According to r2SCAN, In₃LaPd₄ (R-3m) has an interband part of Im ε(ω) at a photon energy of 0.5 eV of 64, an interband part of Im ε(ω) at a photon energy of 0.75 eV of 44, an interband part of Im ε(ω) at a photon energy of 1 eV of 39, an interband part of Im ε(ω) at a photon energy of 1.25 eV of 22, an interband part of Im ε(ω) at a photon energy of 1.5 eV of 13 and an interband part of Im ε(ω) at a photon energy of 2 eV of 6.8.
According to r2SCAN, Al₃MgZr₂ (R-3m) has an interband part of Im ε(ω) at a photon energy of 3 eV of 18 and an interband part of Im ε(ω) at a photon energy of 5 eV of 12.
According to r2SCAN, AuC₂GeSc₄ (P-6m2) has an interband part of Im ε(ω) at a photon energy of 3 eV of 9.9 and an interband part of Im ε(ω) at a photon energy of 5 eV of 6.2.
At the r2SCAN level, AgMg₆Rh₂ (P-3m1) shows an interband part of Im ε(ω) at a photon energy of 3 eV of 13 and an interband part of Im ε(ω) at a photon energy of 5 eV of 4.5.
At the r2SCAN level, B₃CoMo (Cmcm) shows an interband part of Im ε(ω) at a photon energy of 3 eV of 15 and an interband part of Im ε(ω) at a photon energy of 5 eV of 10.
At the r2SCAN level, Ca3Pd2Zn4 (C2/m) shows an interband part of Im ε(ω) at a photon energy of 0.5 eV of 84, an interband part of Im ε(ω) at a photon energy of 0.75 eV of 40, an interband part of Im ε(ω) at a photon energy of 1 eV of 25, an interband part of Im ε(ω) at a photon energy of 1.25 eV of 22, an interband part of Im ε(ω) at a photon energy of 1.5 eV of 19 and an interband part of Im ε(ω) at a photon energy of 2 eV of 11.
According to r2SCAN, Al₄GeIr (I4₁/amd) has an interband part of Im ε(ω) at a photon energy of 3 eV of 22 and an interband part of Im ε(ω) at a photon energy of 5 eV of 9.9.
According to r2SCAN, La5Ru2Pt2 (Cmce) has an interband part of Im ε(ω) at a photon energy of 3 eV of 16 and an interband part of Im ε(ω) at a photon energy of 5 eV of 7.3.
According to r2SCAN, O₇Rh₂Sc₂ (Fd-3m) has an interband part of Im ε(ω) at a photon energy of 3 eV of 1.9 and an interband part of Im ε(ω) at a photon energy of 5 eV of 8.0.
At the r2SCAN level, CScSeY (P-6m2) shows an interband part of Im ε(ω) at a photon energy of 0.5 eV of 0.00, an interband part of Im ε(ω) at a photon energy of 0.75 eV of 1.9, an interband part of Im ε(ω) at a photon energy of 1 eV of 5.2, an interband part of Im ε(ω) at a photon energy of 1.25 eV of 5.5, an interband part of Im ε(ω) at a photon energy of 1.5 eV of 5.8 and an interband part of Im ε(ω) at a photon energy of 2 eV of 8.8.
According to r2SCAN, LaGa3 (C2/m) has an interband part of Im ε(ω) at a photon energy of 3 eV of 19 and an interband part of Im ε(ω) at a photon energy of 5 eV of 9.1.
At the r2SCAN level, As₂Ni₆P₄Sr₃ (Immm) shows an interband part of Im ε(ω) at a photon energy of 3 eV of 5.4 and an interband part of Im ε(ω) at a photon energy of 5 eV of 6.7.